Simulation summary

α-cristobalite SiO2(101) surface with 4.9 single silanol groups per nm², band of the Zn-O stretch of OH bonded to Zn (mixed with the Zn-O stretch of O bonded to Si and Zn; one mode per cell) at the reacting site before the step Zn-O-H* + HfCl4 → Zn-O-HfCl3* + HCl (earlier: ZnMe2 binds at O-H and loses Me as CH4, then H2O replaces the grafted group's Me with OH, releasing CH4), 1.6 nm² surface cell by PBEsol (remark: such values missed their lab check in r2SCAN+rVV10; less sure, as it couples to atoms that were held) → harmonic wavenumber 651 cm-1